Calculated properties

formula	space group	functional	remark	minimum distance from In to its nearest neighbors [angstrom]	maximum first-shell bond length around indium [angstrom]
InAuO	Cmme	DFT-PBE	doubtful	2.401	2.401